Simulation summary

Calculations on Fe2O(PO4) (space group C2/c) with r2SCAN+U yield an E_form of -2.08 eV/atom.

Calculations on NH4Se2Br3 (space group C2) with r2SCAN+D4 yield an E_form of -0.36 eV/atom.

With r2SCAN+U, we obtain for Sr4NiTaO8 (space group P4/nmm) an E_form of -2.87 eV/atom.

Calculations on CsFeCrO4 (space group P31c) with DFT-PBE yield an E_form of -1.75 eV/atom.

Calculations on NaSr2Zn2N3 (space group I4/mmm) with DFT-r2SCAN yield an E_form of -0.16 eV/atom.

Calculations on CaFeVO5 (space group C2/c) with r2SCAN+U yield an E_form of -2.51 eV/atom.

Calculations on NaVWO6 (space group P-1) with DFT-r2SCAN yield an E_form of -2.41 eV/atom.

With DFT-r2SCAN, we obtain for Mn2Fe6O11 (space group C2/m) an E_form of -1.70 eV/atom.

Calculations on LuBi2O4I (space group P4/mmm) with DFT-r2SCAN yield an E_form of -2.06 eV/atom.

With r2SCAN+rVV10, we obtain for HgHfN2 (space group R-3m) an E_form of -0.88 eV/atom.

With DFT-r2SCAN, we obtain for Re2RuC (space group P-6m2) an E_form of -0.03 eV/atom.

With DFT-PBE, we obtain for Fe2F7 (space group Imma) an E_form of -2.04 eV/atom.

Calculations on Ni7Si4P8 (space group C2/m) with DFT-PBE yield an E_form of -0.39 eV/atom.

With DFT-PBE, we obtain for Ba3Cu2ZnAs3 (space group P-62m) an E_form of -0.76 eV/atom.

Calculations on Th3Bi2 (space group I4/mmm) with r2SCAN+rVV10 yield an E_form of -0.59 eV/atom.

Calculations on YIrGa (space group Pnma) with DFT-PBE yield an E_form of -0.86 eV/atom.